PBEsol gives monoclinic Ag6AsPS8 [Pm, monoclinic] an average distance from P to its 4 nearest neighbors of 2.072 Å and an average distance from As to its 4 nearest neighbors of 2.213 Å.
r2SCAN gives monoclinic In2Al2SbPAs2 [Pm, monoclinic] an average distance from P to its 4 nearest neighbors of 2.524 Å and an average distance from Sb to its 4 nearest neighbors of 2.733 Å.
PBEsol predicts that orthorhombic In2Ga2SbP3 [Fmm2, orthorhombic] has an average distance from P to its 4 nearest neighbors of 2.472 Å.
PBE gives monoclinic In2AsP [Cm, monoclinic] an average distance from P to its 4 nearest neighbors of 2.595 Å and an average distance from As to its 4 nearest neighbors of 2.653 Å.
PBE predicts that monoclinic Cu6AsPS8 [Pm, monoclinic] has an average distance from P to its 4 nearest neighbors of 2.121 Å and an average distance from As to its 4 nearest neighbors of 2.280 Å.
PBEsol gives monoclinic Al5P2As3 [Cm, monoclinic] an average distance from P to its 4 nearest neighbors of 2.381 Å.
LDA predicts that In5GaAs3P3 [Pm] has an average distance from P to its 4 nearest neighbors of 2.511 Å and an average distance from As to its 4 nearest neighbors of 2.569 Å.
PBEsol predicts that monoclinic In2Ga3AlAsP5 [Cm, monoclinic] has an average distance from P to its 4 nearest neighbors of 2.424 Å and an average distance from As to its 4 nearest neighbors of 2.500 Å.
PBE gives In2Ga2As3P [Pm] an average distance from P to its 4 nearest neighbors of 2.497 Å and an average distance from As to its 4 nearest neighbors of 2.583 Å.
r2SCAN predicts that orthorhombic AlIn2GaAs2P2 [Cmm2, orthorhombic] has an average distance from P to its 4 nearest neighbors of 2.478 Å.
PBEsol predicts that orthorhombic Rb2Cu2Ti2PN3 [Fmm2, orthorhombic] has an average distance from P to its 4 nearest neighbors of 2.351 Å.
PBE gives monoclinic InGa2Al2P5 [Cm, monoclinic] an average distance from P to its 4 nearest neighbors of 2.422 Å.